First-principles data

Formula  System  Theory  Remark  Mean effective coordination number (ECoN) of Ba  Average bond length d_avg at the Ba site [Å]  Mean QTAIM charge of Ba [e]  Closest Ba-to-O-vacancy distance [Å]  Average change in bond vectors far from the dopants [Å]
slab model of the tetragonal ZrO2 (101) surface (P42/nmc, free-standing, 6 cation layers)  indices referred to a 3.6 × 3.6 × 5.2 Å cell, clean surfaces, 1 Ba substituting for Zr and 1 O vacancy per 45 Å² surface cell, dopants in the top cation layer  r2SCAN+rVV10  not checked against measurements  6.8  2.623  1.59  4.13  0.01